First-principles data

free-standing (001) slab of polar orthorhombic (Pca21) ZrO2 with 6 cation layers, polar axis along c, 1×2 supercell (53 Å²) with 2 OH⁻ adsorbed on the positive surface and 2 H⁺ on the negative surface, 1 Be substituting for Zr and 1 oxygen vacancy, dopants in the outermost cation layer of the positive polar surface
functional: r2SCAN on r2SCAN+rVV10 geometries
remark: not checked against measurements; includes a lasting rearrangement of the host
solution energy (taking up wurtzite BeO and giving off monoclinic ZrO2): 0.808 eV per Be